{"formula": "NbTa", "sg": "P4/nmm", "case": "ordering with P4/nmm symmetry, 75% of pairs unlike", "xc": "PET-OMat-S (machine-learned potential)", "relative energy taking the P4/nmm atomic ordering with 25% unlike-species pairs as zero [meV/atom]": 2.390}